Simulation summary

PBE+D3(BJ) predicts that tetragonal Ga4PN2Sb (space group I-42m) has a ΔE_f of 0.0 eV/atom.
PBE predicts that orthorhombic ordered BaZr0.5Ti0.5O3 (space group Pmm2) (started as Pm) (remark: doubtful: it includes the strain energy of another functional's geometry) has a ΔE_f of -3.2 eV/atom.
r2SCAN predicts that tetragonal Zr2Ge2PCl (space group P4mm) (remark: doubtful: it includes the strain energy of another functional's geometry) has a ΔE_f of -1.0 eV/atom.
PBE+D3 gives defect chalcopyrite zinc gallium sulfide a ΔE_f of -0.9 eV/atom.
SevenNet-l3i5 (machine-learned potential) gives cubic Cu3Ru5 (space group Im-3m) a ΔE_f of 0.4 eV/atom.
PBE+D3 gives In5P4As (space group I-4) a ΔE_f of -0.3 eV/atom.
optB86b-vdW gives tetragonal Ru2ScRbO6 (space group P4/mmm) (remark: doubtful: it includes the strain energy of another functional's geometry) a ΔE_f of -1.7 eV/atom.
rev-vdW-DF2 predicts that monoclinic PbGeO2 (space group Cm) has a ΔE_f of -1.2 eV/atom.
BLYP predicts that wurtzite InN (space group P63mc) (remark: doubtful: it includes the strain energy of another functional's geometry) has a ΔE_f of 0.1 eV/atom. In the lab, InN (P63mc) shows a formation enthalpy of -4.6 kcal/mol (wurtzite, 298 K).
r2SCAN predicts that orthorhombic TaHfSi2 (space group Immm) (remark: doubtful: it includes the strain energy of another functional's geometry) has a ΔE_f of -0.3 eV/atom.
PET-OMat-S (machine-learned potential) predicts that tetragonal Ni2NCl (space group P-4m2) has a ΔE_f of 0.0 eV/atom.
PBE+D3(BJ) predicts that monoclinic ordered Sn0.5Ge0.5S2 (space group P2/m) has a ΔE_f of -0.4 eV/atom.